Simulation summary

[r2SCAN] GeBi2Te4, sheet (remark: doubtful): ionization potential = 4.78 eV
[LDA] ZrNBr, sheet: ionization potential = 6.57 eV
[rSCAN] SnPtS2Se2, sheet, isotropic in-plane strain of +2.4%: ionization potential = 6.05 eV
[LDA] Cd2ZnCl6, sheet, +1.2% biaxial strain in its plane: ionization potential = 7.98 eV
[r2SCAN] AgSbBr4, sheet: ionization potential = 6.33 eV
[HSE06@PBE] ZrHf3S8, sheet: ionization potential = 6.98 eV
[r2SCAN] GaS, sheet: ionization potential = 6.45 eV
[r2SCAN] MoSe2, sheet, isotropic in-plane strain of +0.75%: ionization potential = 5.61 eV
[HSE06] In2Ga2S3Te, sheet: ionization potential = 6.03 eV
[revPBE] Ge2SSe, sheet (remark: doubtful: it relaxed to a cell whose proportions differ from the given one's by over 8%): ionization potential = 5.06 eV
[PBE] MoS2, sheet: ionization potential = 5.95 eV
[HSE06@PBE] GeSe, sheet: ionization potential = 4.40 eV
[PBE] Bi3SbS6, sheet (remark: doubtful): ionization potential = 6.15 eV
[PBEsol] GeS2, sheet, isotropic in-plane strain of +0.8%: ionization potential = 5.66 eV
[HSEsol] SnS2, sheet: ionization potential = 7.44 eV
[PBEsol] BiTeI, sheet (remark: doubtful): ionization potential = 5.58 eV